Simulation summary

BaCaAg [P2_1/c] by GGA-PBEsol -> bulk elastic modulus 22 GPa